DFT results

formula & symmetry & case & theory & remark & result \\
\hline
MgCu2SiTe3S & Pc & - & DFT (r2SCAN) & doubtful & harmonic average of the effective mass of holes over crystal directions 0.494 mₑ \\
(11-20) BaAgBi surface & P63/mmc & 4.9 Å thick film & DFT (PBEsol) & - & surface energy σ 0.64 J m-2 \\
RbAuS2O8 & P-1 & neutral copper interstitial, 36-atom supercell & hybrid DFT (HSE06) & - & maximum atomic displacement in the host lattice 0.968 Å \\
MgTl2SiSe4 & I-42m & - & TASK & - & calculated minimum direct energy gap 1.871 eV \\